When ordered Rb₀.₅Li₀.₅Cl (P4/nmm, No. 129) (under uniaxial strain of +0.8% in the [001] direction) is calculated with GGA-PBEsol, the energy relative to the unstrained cell is 0.121 meV/atom and the uniaxial stress, positive in tension is 0.297 GPa.